Computed values

Pd₂CuZn₃Al₃ (space group #189) by r2SCAN meta-GGA → Pd-4d N(E_F) per eV per Pd atom 0.19, Cu-3d N(E_F) per eV per Cu atom 0.048, Zn-3d N(E_F) per eV per Zn atom 0.009, Al-3p N(E_F) per eV per Al atom 0.29
Sc₆AlSi₂ (space group #71) by r2SCAN meta-GGA → Sc-3d N(E_F) per eV per Sc atom 0.86, Al-3p N(E_F) per eV per Al atom 0.12, Si-3p N(E_F) per eV per Si atom 0.12
Er₃Cu₄Sn₄ (space group #71) by r2SCAN meta-GGA → Er-5d N(E_F) per eV per Er atom 0.34, Cu-3d N(E_F) per eV per Cu atom 0.062, Sn-5s N(E_F) per eV per Sn atom 0.011, Sn-5p N(E_F) per eV per Sn atom 0.16
Y6Cu2Zn (space group Immm) by r2SCAN meta-GGA → Y-4d N(E_F) per eV per Y atom 0.91, Cu-3d N(E_F) per eV per Cu atom 0.097, Zn-3d N(E_F) per eV per Zn atom 0.015
Pd₁₂Sn₃Bi (space group #123) by r2SCAN meta-GGA → Pd-4d N(E_F) per eV per Pd atom 0.15, Sn-5s N(E_F) per eV per Sn atom 0.031, Sn-5p N(E_F) per eV per Sn atom 0.20, Bi-6s N(E_F) per eV per Bi atom 0.059, Bi-6p N(E_F) per eV per Bi atom 0.48
HfNiPdSn (space group F-43m) by r2SCAN meta-GGA → Hf-5d N(E_F) per eV per Hf atom 0.62, Ni-3d N(E_F) per eV per Ni atom 0.52, Pd-4d N(E_F) per eV per Pd atom 0.20, Sn-5s N(E_F) per eV per Sn atom 0.018, Sn-5p N(E_F) per eV per Sn atom 0.22
Pa₂U₂Se₇ (space group #44) by r2SCAN meta-GGA → Pa-6d N(E_F) per eV per Pa atom 0.058, Pa-5f N(E_F) per eV per Pa atom 0.39, U-6d N(E_F) per eV per U atom 0.15, U-5f N(E_F) per eV per U atom 0.58, Se-4p N(E_F) per eV per Se atom 0.020
Sc₅CuAg₄ (space group #123) by r2SCAN meta-GGA → Sc-3d N(E_F) per eV per Sc atom 0.88, Cu-3d N(E_F) per eV per Cu atom 0.11, Ag-4d N(E_F) per eV per Ag atom 0.062
YTi2Ga4 (space group I4/mmm) by r2SCAN meta-GGA → Y-4d N(E_F) per eV per Y atom 0.45, Ti-3d N(E_F) per eV per Ti atom 1.06, Ga-4s N(E_F) per eV per Ga atom 0.018, Ga-4p N(E_F) per eV per Ga atom 0.19
LaNiAl (space group #14) by r2SCAN meta-GGA → La-5d N(E_F) per eV per La atom 0.47, La-4f N(E_F) per eV per La atom 0.058, Ni-3d N(E_F) per eV per Ni atom 0.19, Al-3p N(E_F) per eV per Al atom 0.27
TiNi₉Zn₂ (space group #123) by r2SCAN meta-GGA → Ti-3d N(E_F) per eV per Ti atom 0.35, Ni-3d N(E_F) per eV per Ni atom 0.62, Zn-3d N(E_F) per eV per Zn atom 0.018
Nb₂VRu₉ (space group #123) by r2SCAN meta-GGA → Nb-4d N(E_F) per eV per Nb atom 0.56, V-3d N(E_F) per eV per V atom 1.03, Ru-4d N(E_F) per eV per Ru atom 1.01
Y5Sc4 (space group P63/mcm) by r2SCAN meta-GGA → Y-4d N(E_F) per eV per Y atom 0.97, Sc-3d N(E_F) per eV per Sc atom 0.80
Ta₂PtSe₄S₂ (space group #12) by r2SCAN+rVV10 → Pt-5d N(E_F) per eV per Pt atom 0.13, Ta-5d N(E_F) per eV per Ta atom 0.33, Se-4p N(E_F) per eV per Se atom 0.076, S-3p N(E_F) per eV per S atom 0.058
MgPd₂Ag (space group #123) by r2SCAN meta-GGA → Pd-4d N(E_F) per eV per Pd atom 0.15, Ag-4d N(E_F) per eV per Ag atom 0.041
Sn₈Sb₃ (space group #166) by r2SCAN+rVV10 → Sn-5s N(E_F) per eV per Sn atom 0.078, Sn-5p N(E_F) per eV per Sn atom 0.39, Sb-5s N(E_F) per eV per Sb atom 0.037, Sb-5p N(E_F) per eV per Sb atom 0.38